crystal & space group & theory & ε$_{1}$ at 633 nm & imaginary permittivity ε″ at 633 nm \\
\hline
V5Mo4Mn & P4/mmm & r2SCAN & -0.16 & 28 \\
Al$_{28}$Ti & I$\bar{4}$3m & r2SCAN & -52 & 32 \\
YZrNi8B2 & P6/mmm & r2SCAN & -6.4 & 24 \\
BiIn$_{2}$Zn & P4/mmm & r2SCAN+rVV10 & -44 & 24 \\